DFT results

crystal  symmetry  case  method  theoretical minimum direct band gap [eV]  lab value
rhombohedral AuSiAs  R3m, No. 160  uniaxially strained by +3% along [112̄0], zero transverse strain  r²SCAN  1.511  -
monoclinic Cs₃KLi₂P₂  Pm, No. 6  +2.25% shear, axes [001] and [010]  DD-RSH-CAM  2.001  -
hexagonal Fr₆Se₂IBr  P6̄m2, No. 187  ε_biax = +1% in the (0001) plane  HSE06  2.050  -
orthorhombic Ca₂SnO₄ (dicalcium stannate)  Pbam, No. 55  ε_biax = -3% in the (001) plane  r2SCAN+rVV10  3.524  unstrained Ca2SnO4 (Pbam): band gap = 5.05 eV
ilmenite-type zinc metatitanate  -  ε_biax = +1.2% in the (0001) plane  SG4  3.069  unstrained ZnTiO3 (R-3): band gap = 3.1 eV
CsMgBeBr5  P1  on the lattice of CsMgBeCl5  DD-RSH-CAM  7.362  -
Ruddlesden-Popper Sr2TiO4  I4/mmm  +1.5% biaxial strain in the (110) plane  DSH  4.894  -
orthorhombic Cs₂AgTaSe₄  Fddd, No. 70  uniaxial [010] strain of -1%  HSE06  3.104  -
monoclinic Cs₂AuGaH₆  Cm, No. 8  -  DD-RSH-CAM  5.563  -
beta-Ga2O3  C2/m  +2% uniaxial strain along [010]  GW (G0W0@r2SCAN)  4.454  unstrained Ga2O3 (β, monoclinic, C2/m): smallest direct gap = 4.76 eV
orthorhombic InGaS₂Se  Cmc2₁, No. 36  uniaxially strained by -2.25% along [010], zero transverse strain  GW (G0W0@r2SCAN)  2.640  -
tetragonal NaLi₂BrI₂  I4/mmm, No. 139  -  HSE06  5.093  -
rhombohedral BaMgS₂O₈  R3̄, No. 148  ε_biax = +1.2% in the (101̄0) plane  HSE12  8.668  -
ScAlN2  P-4m2  +2% biaxial strain in the (110) plane  GLLB-SC  5.132  -
MgAgAs-type TiPtGe  -  uniaxial [110] strain of +0.75%  HSE06  2.518  -
rhombohedral ScNaS₂  R3̄m, No. 166  constrained to the ScInS₂ lattice  rSCAN  2.462  -